InGaZnO4 (amorphous), In atom (bonded to 5 O; 3.78 Å from the defect) at an O vacancy holding one H (charge -1; as H on metal; the missing O was bonded to 1 In, 1 Ga and 1 Zn; nearest metals In at 1.5 Å, Ga at 1.6 Å, Ga at 2.6 Å, Ga at 3.5 Å and Ga at 3.6 Å) by r2SCAN (remark: not checked against measurements; a learned potential made the glass; the structure isn't a minimum in HSE06; metals trap two of the electrons, and in HSE06 such forms are almost never as stable as charge +1; without the cell's charged background, about 0.2 eV higher per unit of positive charge; with the core hole its sign may differ) -> In 1s BE shift (initial state only) vs. mean In BE of the defect-free film 0.27 eV, initial-state indium 1s core-electron binding energy minus that of the same atom without the defect -0.45 eV